First-principles data

Calculations on K2NiF4-type Ba2O4Ru with r2SCAN yield a magnetic moment of 0.29 Bohr magnetons per atom.
With HSE06, we obtain for gallium rhodium oxide (GaRhO3) (Cmc21) a computed monolayer energy gap of 3.28 eV.